{"formula": "rock-salt GaN co-doped with 25 at.% Ca and 25 at.% Zr (cation basis)", "case": "zero external stress, random alloy modelled by one Ga24Ca12Zr12N48 SQS", "xc": "r2SCAN+rVV10", "effective coordination number of nitrogen": 4.2, "mean bond length at N sites [Å]": 2.133}
{"formula": "α-cristobalite SiO2(101) surface with 4.9 single silanol groups per nm²", "case": "surface O atom (bonded to Si, and to Hf of the adsorbate; 0.1 Å above the adsorbate-free surface's top heavy atom) beside the adsorbed product of the step O-Hf(MeCp)2(OMe)* + H2O → O-Hf(MeCp)2(OH)* + MeOH (earlier: Hf(MeCp)2Me(OMe) binds at O-H and loses Me as CH4), areal coverage of 0.61 per square nanometer", "xc": "r2SCAN+rVV10", "remark": "the product may have lower forms", "O–Si bond length [Å]": 1.60, "distance from surface O to the bonded Hf atom of the adsorbate [Å]": 1.98}
{"formula": "TiO2 in the anatase structure with Ti-site substitution of 1 Ge per 16 f.u.", "case": "fully relaxed, space group P-4m2", "xc": "DD-PBE0 on r2SCAN+rVV10 geometries", "remark": "not checked against measurements", "computed Eg [eV]": 3.52}
{"formula": "Zr-doped wurtzite AlN with Zr on 12.5% of cation sites and charge-compensating vacancies on 4.17% of cation sites", "case": "zero external stress, random alloy modelled by one Al40Zr6N48 SQS, no domain walls", "xc": "r2SCAN+rVV10", "remark": "this method missed its lab check", "piezoelectric tensor component d33 [pm/V]": 11.9, "piezoelectric tensor component d31 [pm/V]": -4.0, "piezoelectric tensor component d15 [pm/V]": -2.5, "piezoelectric strain coefficient d33,f of a laterally clamped film, along c [pm/V]": 8.58}